First-principles data

According to r2SCAN, a Ga dangling bond (backed by two As and one O) near the interface of Al2O3 on cation-terminated In0.5Ga0.5As(001) (0.3 Å into the In0.5Ga0.5As from interface 2, the lower cation-terminated (001) face of In0.5Ga0.5As against Al2O3) (remark: one site in one model; shallow levels aren't counted) has a q (E_VBM ≤ E_F ≤ E_CBM, In₀.₅Ga₀.₅As) of 1 e.